compound	case	theory	remark	result
Mo(CH$_2$CHCH$_2$)$_2$* dissociation into Mo(CH$_2$CHCH$_2$)* and CH$_2$CHCH$_2$* on Mo(110)	-	r2SCAN+rVV10//rev-vdW-DF2	the same calculation in rev-vdW-DF2 missed its lab check	activation barrier from the adsorbed reactant 1.11 eV
the reaction Ru(Cp)* → Ru(cyclo[CCHCHCHCH])* + H* on Ru(0001) precovered with 3.9 N per nm²	1.02 nm² cell	r2SCAN+rVV10//rev-vdW-DF2	the same calculation in rev-vdW-DF2 missed its lab check on clean surfaces' barriers; the layer rearranges into a higher form than its reference, and a lower one may exist; the search may have missed a lower arrangement of the layer	activation barrier from the adsorbed reactant 1.19 eV; reverse activation barrier from the separately adsorbed products 0.51 eV